Calculated properties

Crystal; Space group; System; Theory; Remark; Result
amorphous Ga-Zn oxide (Ga:Zn = 1:5); -; "Ga atom (with a share of the trapped electrons; neighbours O at 1.85, 1.85 and 1.90 Å; nearest metal Zn at 2.53 Å; 2.56 Å from the defect) at interstitial H (charge -1; as a hydroxyl; nearest metals Zn at 2.3 Å, Zn at 2.4 Å, Zn at 2.6 Å, Ga at 2.6 Å and Zn at 2.6 Å)"; r²SCAN; "a learned potential made the glass; metals trap two of the electrons, and in HSE06 such forms are almost never as stable as charge +1; includes a lasting rearrangement of the glass"; defect-induced increase in the s-electron population of the atom's sphere 0.06
parallel bilayer of H-WTe2 on HfS2 in AbC BcB stacking; -; site order bottom to top, uppercase = anion, coherently strained layers; LDA; "not checked against measurements; rough, as the gap is nearly or fully closed; a negative gap means that bands overlap"; calculated VBM–CBM gap -0.02 eV
monoclinic Ga2O3; -; Ti–Be defect pair (TiGa–BeGa), charge 0, on the Ga site with 4 O at 1.84 to 1.87 Å and the Ga site with 6 O at 1.94 to 2.08 Å, atom: Ti with 6 O at 1.81 to 2.24 Å, part of the defect; PBEsol ΔSCF on r2SCAN geometries; "such values missed their lab check, which had only other elements; less sure, as charge may have moved towards the hole"; Ti 2p core-level binding energy shift relative to substitutional Ti on the Ga site in charge state +1 -0.58 eV
cubic C; Fd-3m, cubic; Sn–N defect pair (SnC–NC), most favourable atomic arrangement for each defect charge; HSE; -; "hydrostatic strain-induced shift in formation energy for charge state q = 0 at ΔV/V = -1.5% 787 meV; hydrostatic strain-induced shift in formation energy for charge state q = 0 at ΔV/V = +1.5% -769 meV; E_f(ε) − E_f(0) for charge state q = 0, biaxial strain ε = -2% in the (001) plane, most favorable orientation 1512 meV; E_f(ε) − E_f(0) for charge state q = 0, biaxial strain ε = +2% in the (001) plane, most favorable orientation -1961 meV; ΔE_form (-1% strain, uniaxial stress ∥ [110], q = 0, most stable orientation) 346 meV; ΔE_form (+1% strain, uniaxial stress ∥ [110], q = 0, most stable orientation) -573 meV"
cubic Al2Pt; Fm-3m; Cl_{i} diffusion, at rest Cl takes a site of Pt and pushes that atom out, under 1 bar of Cl2, as if the solution stayed dilute and no compound formed; RPBE + harmonic transition-state theory on rescaled r2SCAN geometries and vibrations; "not checked against measurements; the lowest interstitial has a host atom off its site, which may take a high barrier to reach; in the undisturbed crystal it would dissolve less, bind to vacancies much more strongly and perhaps move faster; an unconverged hop may be higher; reaching this path from the most stable site may cost more"; "log₁₀[Φ/(atoms m⁻¹ s⁻¹)] at 100 °C -19.4; log₁₀[Φ/(atoms m⁻¹ s⁻¹)] at 400 °C -2.6; log₁₀[Φ/(atoms m⁻¹ s⁻¹)] at 800 °C 5.2"
reaction Rh(C2H4)2(acac)* → Rh(C2H4)(acac)* + C2H4* on Rh(211) precovered with 11.2 B per nm²; -; 1.78 nm² cell, acac: acetylacetonate; optB88-vdW//rev-vdW-DF2; "the same calculation in rev-vdW-DF2 missed its lab check on clean surfaces' barriers; DFT didn't follow the whole path"; "activation energy from the adsorbed reactant 0.16 eV; apparent activation energy relative to the gas-phase reactant -2.65 eV"
monoclinic HfO2; -; Hf-site Sr (SrHf), charge -1, spin 1/2, about C1 symmetry, nucleus: Sr with 7 O at 2.28 to 2.48 Å, part of the defect, 2.38 Å from the atom with the most spin; HSE; "this charge is never the stable one; the isotropic part lacks core polarization"; "isotropic ⁸⁷Sr hyperfine coupling constant -16.9 MHz; axial hyperfine constant b(⁸⁷Sr) (with A∥ = a + 2b) -5.53 MHz"
CuBr(110); -; reaction Cu(NH3)2* + Br* → Cu vacancy + CuBr(NH3)2(g) at a top Cu atom (originally bonded to 3 Br), 1.78 nm² cell; ωB97M-V//r2SCAN+rVV10; "not checked against measurements; a state is an ion pair, not a neutral adsorbed molecule; the whole slab distorted, so it may not be the real surface"; energy to desorb the etch product 2.19 eV
Mo-doped Zn2SnO4 (P4122) with 3.12% of the Zn sites substituted (7.7×10²⁰ cm⁻³); -; neutral dopant in a periodic supercell, site coordinated by 6 O, undoped r2SCAN lattice parameters, without SOC; TASK on r2SCAN geometries; not checked against measurements; "supercell magnetic moment per dopant atom 3.03 Bohr magnetons; magnetic moment of the molybdenum atom 2.64 Bohr magnetons; magnetization on the sites adjacent to Mo -0.02 Bohr magnetons"
hydrogen interstitial (H_i) in amorphous In-Si oxide with In:Si = 5:1; -; -; HSE; "a learned potential made the glass; not checked against measurements; only 6 of 18 sites gave a value; in r2SCAN it would probably ionise first at some sites; a larger cell would probably lower r2SCAN's barrier at some sites"; site-to-site spread (SD) of the lowest single-jump barrier, metal-site H to OH, q = -1 0.42 eV
zinc-blende GaAs; F-43m, cubic; Si–Si defect pair (SiAs–SiAs), most favourable atomic arrangement for each defect charge; DD-r2SCAN; -; "ε(-/0) − Ev 0.12 eV; linear pressure coefficient of ε(0/-1) − E_VBM 1 meV/GPa; d[EC − ε(0/-1)]/dP 113 meV/GPa"
AlN(0001) with 3/4 ML of F (1 ML = one per top-layer Al atom); -; W atom (bonded to 6 F, and to F of the surface) of intact adsorbed WF6, surface coverage 1.00 nm⁻²; r2SCAN ΔSCF on r2SCAN+rVV10 geometries; "not checked against measurements; the slab has an unscreened polarization field; a bond of the surface opens; less sure, as electrons probably drifted into a level that the hole pulls down; less sure for a transition metal in a compound"; "W 4f7/2 binding energy shift relative to W bonded to 6 F in gas-phase WF6 -0.96 eV; final-state contribution to the W 4f7/2 core-level shift relative to W bonded to 6 F in gas-phase WF6 -2.36 eV"